Simulation summary

| Crystal | Symmetry | System | Functional | Result |
|---|---|---|---|---|
| ordered PbSn0.75Ge0.25 | P-43m | - | DFT (PBEsol) | volume per atom 36 Å^3/atom |
| Mg6AlSn | P-6m2 | - | SevenNet-l3i5 (machine-learned potential) | volume per atom 22 Å^3/atom |
| β-NaBH4 | P42/nmc | started as P42/nmc | GW (G0W0 from PBEsol) | theoretical energy band gap 9.1 eV |
| Sc2InAlO6 | R3 | +2% biaxial strain in the (0001) plane, other dimensions held | r2SCAN meta-GGA | average in-plane stress (tensile positive) 9.638 GPa |
| Si3CGe2 | Imm2 | -2% uniaxial strain along [010] | DFT (PBE) | lattice parameter along the a axis 3.639 Å; b-axis length 10.81 Å; unit-cell edge length c 5.252 Å; calculated density 3.883 g/cm^3; mean nearest-neighbour (NN) spacing 2.088 Å; shortest Ge–X distance (X in the first shell) 2.371 Å |
| Pb2ZrSnO6 | R3m | at 5 GPa | HSE06@PBE | theoretical minimum direct band gap 4.061 eV |
| Ga2Al2Se3S | P3m1 | at 6 GPa | HSE06@PBE | theoretical minimum direct band gap 2.719 eV |
| Al2B2N3P | P3m1 | - | PET-OMat-S (machine-learned potential) | shear modulus (VRH average) 60.89 GPa; isotropic Young's modulus in the Voigt–Reuss–Hill (VRH) scheme 165.0 GPa; elastic constant C11 289.3 GPa; elastic constant C12 163.2 GPa; elastic constant C13 96.36 GPa; elastic constant C33 417.3 GPa |